Relaxed structures from a DFT study of the reaction CO* → C* + O* on Si-terminated NbSi2(10-12) precovered with 11.7 O per nm²

They can include metastable forms and reference structures, such as a clean host or a free molecule. Learned potentials proposed many of the starting structures, and made any amorphous part.

A slab (Nb27O18Si60), relaxed in rev-vdW-DF2 with the first 45 atoms held:
105
Lattice="14.3393 0 0 -4.658 10.7008 0 0 0 22.5" pbc="T T F"
Si 10.837 1.617 6
Si 6.56 2.243 6.037
Si -0.275 5.184 6
Si 9.787 5.81 6.037
Si 2.952 8.751 6
Si -1.325 9.377 6.037
Si 13.782 0.504 6.487
Si 2.67 4.071 6.487
Si 5.897 7.638 6.487
Nb 8.364 0.541 6.881
Si 4.105 1.081 6.863
Nb 11.592 4.108 6.881
Si 7.332 4.648 6.863
Nb 0.479 7.674 6.881
Si 10.559 8.215 6.863
Nb 0.284 2.986 7.313
Nb 3.511 6.553 7.313
Nb 6.738 10.12 7.313
Nb 1.702 0.082 7.744
Nb 4.929 3.648 7.744
Nb 8.156 7.215 7.744
Si 9.119 3.031 7.763
Si -1.993 6.598 7.763
Si 1.234 10.165 7.763
Si 12.238 1.901 8.138
Si 1.126 5.468 8.138
Si 4.353 9.035 8.138
Si 6.803 2.023 8.588
Si 2.526 2.649 8.626
Si 10.03 5.59 8.588
Si 5.753 6.216 8.626
Si -1.082 9.157 8.588
Si 8.981 9.783 8.626
Si 9.748 0.911 9.076
Si -1.364 4.478 9.076
Si 1.863 8.045 9.076
Nb 4.331 0.947 9.47
Si 0.071 1.487 9.451
Nb 7.558 4.514 9.47
Si 3.298 5.054 9.451
Nb 10.785 8.081 9.47
Si 6.525 8.621 9.451
Nb 10.589 3.393 9.901
Nb -0.523 6.96 9.901
Nb 2.704 10.526 9.901
Nb 11.982 0.469 10.296
Si 5.05 3.435 10.311
Si 8.272 7.013 10.304
Nb 4.081 7.607 10.333
Si -2.844 10.575 10.313
Nb 0.879 4.075 10.374
Si 8.257 2.288 10.682
Si 11.449 5.874 10.711
Si 0.391 9.453 10.68
Si 2.763 2.473 11.282
Si 12.8 2.899 11.261
Si 6 6.061 11.31
Si 9.202 9.616 11.285
Si 4.96 10.112 11.271
Si 1.713 6.589 11.401
Si 5.812 1.296 11.521
Si 8.926 4.777 11.602
Si -2.085 8.402 11.56
Si 10.388 1.902 12.037
Si -0.823 5.416 12.04
Nb 0.342 1.287 12.054
Nb 3.575 4.861 12.051
Nb 6.802 8.443 12.065
Si 2.551 9.15 12.062
Nb 3.379 0.197 12.341
Nb 6.606 3.741 12.338
Nb 9.802 7.302 12.348
Nb 8.005 0.955 12.85
Nb 11.109 4.436 12.836
Nb 0.155 8.304 12.969
O 1.631 0.104 13.461
O 4.868 3.815 13.526
O 8.107 7.197 13.505
O -0.888 6.493 13.601
Si 3.968 2.45 13.786
O 0.322 2.9 13.798
Si 8.863 3.321 13.76
Si 7.135 5.894 13.802
O 3.639 6.516 13.846
Si -2.374 7.289 13.773
O 6.856 10.042 13.815
Si 5.643 0.71 13.945
Si 12.933 2.933 13.907
Si 1.739 3.834 13.868
O -0.064 10.063 13.928
Si 12.962 0.245 13.951
O 10.845 6.124 14.044
Si 1.984 6.523 13.98
Si 5.035 7.494 13.953
Si -3.787 9.4 13.976
Si 5.137 10.168 13.967
O 7.729 4.479 14.451
O 1.331 7.858 14.594
O 12.564 1.597 14.844
O 2.716 2.817 14.789
O 1.423 5.192 14.774
O 5.979 6.431 14.827
O -2.583 8.537 14.839
O 4.707 8.832 14.878
O 9.275 9.934 14.873
